According to r2SCAN+U, Ba1 O8 V3 in P2_1/m has a maximum spin moment within an atomic sphere of 0.68 Bohr magnetons.